{"compound": "PbReF6", "space_group": "R-3", "method": "HLE17", "maximum site-projected spin moment [Bohr magnetons]": 2.488}